Computed values

- HfZr7N8 (C2/m): r2SCAN meta-GGA N(E) within ~0.4 eV of EF 0.314 states/eV per atom
- monoclinic Mn2PAsS6 (Cm, monoclinic), nanosheet, layer number N = 1: rev-vdW-DF2 avg. NN distance rNN 2.200 Å, geometric thickness (center to center of the outermost atoms) 3.128 Å, cell length a 5.945 Å
- D03 Mg3La, neodymium substituting for lanthanum (Nd(La)), 1 of 8 replaced: PET-OMat-S (machine-learned potential) energy of substitution 0.05 eV
- (010)-oriented CrB-type YGe surface, thickness t = 21.5 Å: SCAN (remark: doubtful: it includes the strain energy of another functional's geometry) surface energy per unit area 1.06 J m-2
- (11-20)-oriented trigonal Ta2CN surface (P3m1, trigonal), thickness t = 9.7 Å: DFT (PBEsol) surface energy per unit area 1.79 J m-2
- cubic HfTa3C4 (Pm-3m, cubic), phosphorus substituting for carbon (P(C)) (next to 2 Hf and 4 Ta), 1 of 16 replaced: DFT (PBE) N(E) within ~0.4 eV of EF 0.317 states/eV per atom
- monoclinic SiGe2N4 (P2_1/m, monoclinic): DFT-LDA (remark: doubtful: it includes the strain energy of another functional's geometry) formation energy -0.69 eV atom⁻¹
- tetragonal SnGeO4 (P-42_1m, tetragonal), tantalum substituting for tin (Ta(Sn)), 1 of 4 replaced: DFT (PBEsol) cell length a 4.610 Å, cell length c 6.144 Å, average nearest-neighbor distance at the 6-coordinate dopant site 2.006 Å, lattice volume change on a per-atom basis 1.147 %
- GeSiO4 (C2221), neutral Si-on-Ge antisite, 24-atom cell, from the pure elements: MACE-MPA-0 (machine-learned potential) formation enthalpy -3.60 eV
- rhombohedral Na2TaNbO6 (R3, rhombohedral): DFT (PBEsol) conduction-band effective mass 0.61 mₑ
- trigonal SiGe (P3m1, trigonal): MACE-MPA-0 (machine-learned potential) cell volume per atom 21.8 Å³ per atom
- (010)-oriented orthorhombic TiTaSi4 surface (Amm2, orthorhombic), thickness t = 7.1 Å: DFT (PBE) (remark: doubtful: it includes the strain energy of another functional's geometry) surface energy per unit area 1.79 J m-2
- (11-20)-oriented rhombohedral Mg2PBr surface (R3m, rhombohedral), thickness t = 8.5 Å: PBE0@PBE calculated smallest direct gap 2.679 eV
- cubic WAu7 (Im-3m, cubic): DFT (PBE) density ρ 18.36 g/cm3, avg. NN distance rNN 2.842 Å, cell length a 6.563 Å, average distance from W to its 8 nearest neighbors 2.842 Å, average distance from Au to its 8 nearest neighbors 2.842 Å
- CdHgSSe (R3m), (11-20) surface, 6.4 Å film: DFT (PBEsol) surface energy per unit area 0.31 J m-2
- cubic Cu3AgBr4 (P-43m, cubic): r2SCAN+D4 (remark: doubtful) average high-frequency dielectric constant 4.989, static refractive index n(0) averaged over directions 2.234
- monoclinic Ge3Si3N8 (Pm, monoclinic), neutral germanium monovacancy (V(Ge)) (site 1 of 3), 28-site supercell: DFT (PBEsol) total spin moment per cell 4 μ_B, largest single-site spin moment (m_max) 0.360 μ_B
- monoclinic PtPdGeSi (P2_1/m, monoclinic), gallium substituting for germanium (Ga(Ge)), 1 of 8 replaced: DFT (PBEsol) cell length a 5.609 Å, lattice parameter b 3.593 Å, cell length c 6.096 Å, average nearest-neighbor distance at the 8-coordinate dopant site 2.659 Å, lattice volume change on a per-atom basis -0.291 %
- rhombohedral dibismuth triselenide, nanosheet, N = 2 layers: HSE06@PBE ionization potential (IP) 5.78 eV
- full-Heusler MnNi2Al: WC N(E) within ~0.4 eV of EF 0.691 states/eV per atom, spin polarization P close to the Fermi level -31.73 %, largest single-site spin moment (m_max) 3.199 μ_B
- cubic Rb2MgZnH6 (Fm-3m, cubic): PET-MAD-S 1.6 (machine-learned potential) formation energy -0.19 eV atom⁻¹
- trigonal W4Se5Te3 (P3m1, trigonal): PBE+D3(BJ) cell length a 3.360 Å, cell length c 26.30 Å
- monoclinic Mg5HgSTe2Se3 (Cm, monoclinic): MACE-MPA-0 (machine-learned potential) G_Hill 15.33 GPa, E_VRH 40.89 GPa, ω_max(Γ) of the simulation cell 296.1 cm^-1, energy of mixing ΔE_mix (reference states: Mg5HgSTe5 and Mg5HgSSe5, both in space group Cm) 17.93 meV atom⁻¹
- orthorhombic Ge2SSe (Pmc2_1, orthorhombic), nanosheet, layer number N = 1: rev-vdW-DF2 electron affinity (EA) 3.48 eV
- orthorhombic MgCd2ZnS2O2 (Amm2, orthorhombic), neutral cadmium monovacancy (V(Cd)), 32-site supercell: DFT (PBE) maximum host-atom displacement 0.802 Å
- tetragonal TiNbCN (P4/mmm, tetragonal): PET-MAD-S 1.6 (machine-learned potential) cell volume per atom 10.5 Å³ per atom
- monoclinic Ti4Ni4SnGeSi2 (Pm, monoclinic): PET-OMat-S (machine-learned potential) bulk modulus K 151 GPa
- face-centered cubic titanium, neutral interstitial hydrogen atom (H(i)), 27-site supercell: DFT-LDA N(E) within ~0.4 eV of EF 1.577 states/eV per atom
- trigonal Li2ZnSi3 (P3m1, trigonal): PET-OMat-S (machine-learned potential) lowest Γ-point phonon frequency excluding acoustic modes (imaginary reported as negative) 122.7 cm^-1
- ScGa2AlO6 (Cm), neutral O vacancy (next to 1 Ga), 30-atom cell: DFT-LDA calculated width of the largest electronic gap close to EF 2.093 eV, calculated gap between the highest occupied and lowest unoccupied levels 2.093 eV
- Mg4ZnCd3Te8 (R3m): PBE+D4 conduction-band effective mass 0.09 mₑ
- (110)-oriented tetragonal LaIrP surface (I4_1md, tetragonal), thickness t = 4.4 Å: DFT (PBEsol) WF 2.97 eV